Q: What does optB88-vdW//rev-vdW-DF2 give for the Si₂H₆* → SiH₃SiH₂* + H* elementary reaction on Si-terminated PtSi ((011) facet, axes b < a < c) with an Pt precoverage of 17.7 per nm² (periodic surface cell of 1.58 square nanometres) (remark: the same calculation in rev-vdW-DF2 missed its lab check on clean surfaces' barriers; a pose with a barely broken bond is lower; an adsorbed state may be short-lived; no saddle, as the path falls straight to the products; a reactant or product has no intact minimum)?
A: The height of the proposed path's energy maximum above the individually adsorbed products is 1.45 eV.

Task: estimate the optB88-vdW//rev-vdW-DF2 result for the reaction AlH(CH3)2* → AlH(CH3)* + CH3* on Al-terminated RuAl(100) precovered with 3.1 (Cp) per nm² (periodic surface cell of 1.61 square nanometres) (remark: the same calculation in rev-vdW-DF2 missed its lab check on clean surfaces' barriers; no saddle, and the path may rise further).
Answer: height of the proposed path's energy maximum above the individually adsorbed products 0.60 eV

Q: What does RPBE//rev-vdW-DF2 give for the reaction O2* → 2 O* on Ru(10-15) precovered with 2.2 tmm per nm² (1.35 nm² cell, tmm: trimethylenemethane) (remark: the layer rearranges into a lower form than its reference; counts from the reactant's rearranged layer; the search may have missed a lower arrangement of the layer; no saddle was found on the path)?
A: The height of the proposed path's energy maximum above the individually adsorbed products is 3.42 eV.